DFT results

With DD-r2SCAN, we obtain for a complex of substitutional Zn and Cu at an interstitial site in silicon-I (charge-state-specific ground-state geometry) a defect relaxation volume in charge state -1 at E_F = E_VBM of 6.2 Å3, a relaxation volume of the defect with charge -1, electron chemical potential at the CBM of 9.0 Å3, a dΔE_f/dε for (001) in-plane biaxial strain (positive in tension), q = -1, ε_F = 0 at the VBM of -49 meV/%, a strain derivative of the defect formation energy for uniaxial stress along [110] (tensile strain positive), charge state -1, E_F at the VBM, minimum over defect orientations of -33 meV/% and a maximum strain derivative of the defect formation energy over orientations, uniaxial tension along [110], charge state -1, Fermi level at the VBM of -13 meV/%.
Calculations on a complex of F substituting for O and Mg substituting for In in bixbyite indium sesquioxide (charge-state-specific ground-state geometry) with HSEsol (remark: not checked against measurements) yield a defect relaxation volume in charge state +1 at E_F = E_VBM of -1.8 Å3 and a relaxation volume of the defect with charge +1, electron chemical potential at the CBM of 3.7 Å3.
Calculations on Ag substituting for Ti in osbornite (titanium mononitride) with r2SCAN (remark: not checked against measurements) yield an Ω_rel of 6.1 Å3, a slope of the defect formation energy versus biaxial strain in the (001) plane (tensile positive) of -177 meV/% and a dE_f/dε (uniaxial stress ∥ [100], tensile ε > 0) of -73 meV/%.
Calculations on a Ge interstitial in zincblende SiGe (F-43m, No. 216) (ordered alloy, lowest-energy configuration for each charge state) with DD-r2SCAN (remark: not checked against measurements) yield a defect relaxation volume in charge state +2 at E_F = E_VBM of 19.8 Å3, a relaxation volume of the defect with charge +2, electron chemical potential at the CBM of 14.5 Å3, a dΔE_f/dε for (001) in-plane biaxial strain (positive in tension), q = +2, ε_F = 0 at the VBM of -139 meV/% and a linear coefficient of E_f(ε) for uniaxial stress in the [110] direction, ε > 0 in tension, charge state +2, ε_F at the VBM of -67 meV/%.